Simulation summary

## YAgTe2 (R-3m)
HSEsol results
E_f: -1.05 eV atom⁻¹

## Ce2Ni2Cd (P4/mbm)
DFT-PBE results
E_f: -0.37 eV atom⁻¹

## GaSbCl6 (Cc)
r2SCAN+rVV10 results
E_f: -1.18 eV atom⁻¹

## Sc4SiSb2 (I4/mcm)
DFT-PBE results
E_f: -0.79 eV atom⁻¹

## LuNiSi2 (Cmcm)
DFT-PBE results
E_f: -0.78 eV atom⁻¹

## KNaPrTaO5 (P4/nmm)
r2SCAN+rVV10 results
E_f: -2.99 eV atom⁻¹

## MgCdSn (F-43m)
r2SCANh results
E_f: -0.11 eV atom⁻¹

## LaOBr (P4/nmm)
DFT-HSE06 results
E_f: -3.17 eV atom⁻¹